near-interface O vacancy in polar-face SiO2/4H-SiC interface model 3, d = 2.7 Å into a-SiO2 from interface 1, 4H-SiC(0001) Si face / a-SiO2, 2 Si nearest neighbors
functional: r2SCAN
remark: one site in one model; one charge is only metastable; the same calculation in HSE06 missed its lab check
transition level above valence band of 4H-SiC (+1/0): -0.22 eV